Calculated properties

r2SCAN predicts that the (010) surface of TiCoP (Pnma) (7.0 Å film) has a work function Φ of 4.38 eV. PBEsol gives the (100) face of CsRbSbTl (Imm2) (6.9 Å film) a calculated band gap of 0.00 eV. r2SCAN gives the (100) surface of MgCdSSe (Pmn21) (10.4 Å film) a CBM depth below vacuum of 3.65 eV. optB88-vdW predicts that the (001) surface of Au5Sn4 (I4/m) (8.1 Å film) has a work function Φ of 4.69 eV. TM gives CrB-type BMn an electronic density of states near the Fermi level (within about 0.4 eV) of 0.489 states/eV per atom, a spin polarization near the Fermi level of 14.57 % and a maximum local spin moment of 1.946 μB. DD-RSH-CAM gives C2IKN2 (C2/m) a calculated max. energy gap near EF of 7.954 eV and a calculated ε(lowest unoccupied) − ε(highest occupied) of 7.954 eV. r2SCAN gives NpO4Se4Th3 (I4mm) a net magnetization of 0.25 μB/atom. HSE06 predicts that the (001) face of CoMoNi2 (Cmcm) (4.1 Å film) has an electronic density of states near the Fermi level (within about 0.2 eV) of 0.342 states/eV per atom. HSE06 gives the (110) face of AsIn2P (Pmn21) (8.2 Å film) a surface energy of 0.79 J/m². optB88-vdW gives the Na_Si defect in CsCl-type RuSi (Pm-3m) (1 in 16) (remark: doubtful: it includes the strain energy of another functional's geometry) a substitutional energy of 1.33 eV. LDA (VWN) predicts that Al2GaNi3Zn (C2/m) (remark: doubtful: it includes the strain energy of another functional's geometry) has a formation energy referenced to the R-3m phases of Ni3Zn3Ga and Ni3Al3Ga of 1.732 meV per atom. PBEsol gives Cs2Mg2KTlTe4 (Cm) a compression modulus of 12 GPa.